Q: What does Stillinger-Weber (force field) give for ordered Hg<sub>0.8</sub>Zn<sub>0.2</sub>S<sub>0.8</sub>Te<sub>0.2</sub> (space group Imm2, #44)?
A: The shear modulus (Hill average) is 17.76 GPa, the Young's modulus (Hill average) is 48.93 GPa, the Poisson's ratio (Hill average) is 0.378, the longitudinal speed of sound in a polycrystal is 3.506 km/s, the transverse speed of sound in a polycrystal is 1.554 km/s and the elastic Debye temperature is 177.7 K.